First-principles data

With r2SCAN, we obtain for Y2CoNi3P4 (space group P-4m2, No. 115) a states at the Fermi level per eV per atom of its element (Y 4d) of 0.21, a states at the Fermi level per eV per atom of its element (Co 3d) of 0.23, a states at the Fermi level per eV per atom of its element (Ni 3d) of 0.20 and a states at the Fermi level per eV per atom of its element (P 3p) of 0.14. Calculations on Sc2Pd3Al (space group P-3m1, No. 164) with r2SCAN yield a states at the Fermi level per eV per atom of its element (Sc 3d) of 0.67, a states at the Fermi level per eV per atom of its element (Pd 4d) of 0.24 and a states at the Fermi level per eV per atom of its element (Al 3p) of 0.56.